According to r2SCAN+rVV10, the band of the Si-N stretch of NH bonded to Hf and Si (one mode per cell) at the reacting site after the step N-H* + HfCl4 → N-HfCl3* + HCl on silicon (100)-(2×1) surface with one NH<sub>2</sub> group and one hydrogen atom per dimer and the groups lined up on one side of the row (1.2 nm² supercell) (remark: the product may have lower forms) has a fraction of the band's vibrational character from the assigned motion of 73 %.
At the rev-vdW-DF2 level, C at a subsurface interstitial position under TiN(100) (1.4 C/nm², most stable site at depth ≤ 2.15 Å) (remark: this method missed its lab check on pure metals; a host atom moved far off its site; reference state: run without spin, though it may be magnetic) shows a ΔE vs. C(ads) of -0.64 eV.
At the r2SCAN + Landauer transport level, O at the Σ9 (114)[1-10] symmetric tilt grain boundary in bcc W (interstitial, 4.69 solute atoms per nm²) (remark: this method missed its lab check on pure metals' clean boundaries; the solute changed the boundary's structure; the functionals differ widely on the added resistance; may not be converged) shows an impurity-induced excess boundary resistance (resistance × area) of 0.19 fΩ m², a RA product of 1.51 fΩ m², a ⟨R⟩, average electron reflection probability of 56.8 % and a G/A (Landauer) of 0.3757 ×10¹⁵ S/m².
According to RPA@PBEsol//r2SCAN+rVV10, the reaction O(surface) + 2 HF(g) → 2 F(surface) + H2O(g) on F-modified monoclinic ZrO<sub>2</sub>(001) carrying 7.5 bridging F per nm², after each of 5.6 O per nm² was replaced by 2 F (surface unit cell of 1.07 nm²) (remark: not checked against measurements) has a mean reaction energy between zero coverage and this coverage of -1.25 eV.
At the DFT (r2SCAN) level, N on S's site next to a vacancy of W in 2H-WS2 in P63/mmc (2H polytype, at the measured lattice, charge 0, Cs symmetry, atom: the defect's N, with 1 S and 2 W as neighbours) shows an ω<sub>E</sub> (stiffest axis, all other atoms clamped) of 621 1/cm, a middle principal Einstein frequency of the atom with the rest of the lattice held fixed of 476 1/cm and a single-atom vibrational frequency in the softest direction with all other atoms frozen of 311 1/cm.
According to rev-vdW-DF2, O<sub>3</sub> adsorbed on Ru(0001) already carrying 2.9 CH<sub>2</sub>CHCH<sub>2</sub> adsorbates per square nanometre (1.02 nm² surface supercell) (remark: a stray imaginary mode, so a lower structure may lie near; an adsorbed state may be short-lived; it may split as it lands) has a sum of net atomic Bader charges over the adsorbate of -1.08 e, a ΔΦ (after minus before adsorption) of 0.47 eV and a largest harmonic frequency of the adsorbed species of 670 1/cm.
According to DFT (LDA), wurtzite AlN doped with Si (6.25% of cation sites), charge-compensated by cation vacancies (2.08% of cation sites) (film orientation (0001), biaxial strain -1%, one Al<sub>44</sub>Si<sub>3</sub>N<sub>48</sub> SQS, switching path: uniform, via layered hexagonal) (remark: the same calculation in r2SCAN+rVV10 missed its lab check; real films switch at far lower fields) has a homogeneous-switching coercive field from the path's steepest slope, forward of 39.3 MV/cm and a theoretical intrinsic coercivity from the steepest slope of the polarization-reversal path, backward of 39.4 MV/cm.
According to rev-vdW-DF2, parallel bilayer MoSi<sub>2</sub>N<sub>4</sub> sliding AbBcBbA BcCaCcB → AbBcBbA CaAbAaC (sites lettered from the bottom, anions in capitals) (stacking sequence read from the bottom up, capital letters denote anions) (remark: not checked against measurements; this method probably binds layers somewhat too strongly) has an interlayer binding energy per unit area of 22.80 meV/Å², a sliding barrier ΔE of 11.37 meV per unit cell and an energy barrier per unit area for interlayer sliding of 1.557 meV/Å².
At the DFT (r2SCAN) level, interstitial Ni at the Ga core of the 90° Shockley partial in GaP in F-43m (Burgers vector 1/6⟨112⟩, line along ⟨110⟩, glide plane (111), core structure: glide set, with the double-period reconstruction, one defect per 15.4 Å of line) shows a nearest-neighbor distance of Ni at the dislocation core, charge state +1 of 2.21 Å, a Loewdin partial charge of the nickel atom at the dislocation core, for overall defect charge +1 of 0.62 e, a Hirshfeld moment on the Ni atom at the dislocation core (q = +1) of 0.49 μ_B, a lowest-energy site to core center distance (q = +1) of 1.6 Å and a Voronoi excess volume, before segregation, of its most favourable core site at charge +1 of 0.7 %.
According to r2SCAN ΔSCF on r2SCAN+rVV10 geometries, a Cl atom (bonded to Mo; one of 4 alike) of intact adsorbed MoOCl4 on fluorinated m-HfO<sub>2</sub>(-111) at a coverage of 18.3 F atoms nm⁻² (θ = 0.76 nm⁻²) (remark: not checked against measurements; the surface is metastable, as it has a lower form) has a Cl 2p3/2 XPS chemical shift referenced to the Cl atom bonded to Mo in the free MoOCl<sub>4</sub> molecule of -1.16 eV, an initial-state component of the Cl 2p3/2 binding energy shift with respect to Cl bound to Mo in gaseous MoOCl<sub>4</sub> of -0.28 eV and a screening contribution to the Cl 2p3/2 binding energy shift with respect to Cl bound to Mo in gaseous MoOCl<sub>4</sub> of -0.88 eV.
At the r2SCAN+rVV10 on rescaled r2SCAN geometries level, F<sub>i</sub> in Ti<sub>2</sub>CN in I4<sub>1</sub>/amd (most stable site, F takes a site of N and pushes that atom out, F next to 6 Ti and 2 C and 1 N, one N atom moved from its own site to a site of C, host C displaced off the lattice sites, F taken from HF with release of H2) (remark: not checked against measurements; the lowest interstitial has a host atom off its site, which may take a high barrier to reach; in the undisturbed crystal it would dissolve less, bind to vacancies much more strongly and perhaps move faster) shows a solution energy without ZPE correction of 3.89 eV and an energy of solution corrected for zero-point vibrations using r2SCAN frequencies of 3.84 eV.
According to r2SCAN+rVV10, pyridine adsorbed on GaAs(100)-(2×2), ending in As-S pairs (0.78 intact molecules per nm²) has a slab deformation energy of 0.35 eV, an E(adsorbate in adsorbed geometry) − E(relaxed free adsorbate) of 0.02 eV, an interaction energy (E<sub>int</sub>) of the distorted fragments, adsorbate and surface of -1.23 eV and an E<sub>ads</sub>,nl (nonlocal dispersion part of the adsorption energy) of -0.36 eV.